DFT results

Crystal & Case & Functional & Site spin magnetisation (Voronoi-cell integration) [electrons] \\
\hline
4H-SiC & Ti_i, 4H polytype, charge +2, spin 1, about C3v symmetry, nucleus: Si with 4 C at 1.78 to 2.05 Å and 1 Ti at 2.22 Å, 2.22 Å from the atom with the most spin, mean of 3 alike & r²SCAN on HSE06 geometries & 0.057 \\